Simulation summary

ordered TaW0.5Mo0.5P2 (P-6m2, No. 187) by mBEEF => density of states within about 0.2 eV of the Fermi energy 0.447 states/eV per atom
CuAl2-type Ta2Ni by GGA-PBEsol => density of states within about 0.2 eV of the Fermi energy 0.988 states/eV per atom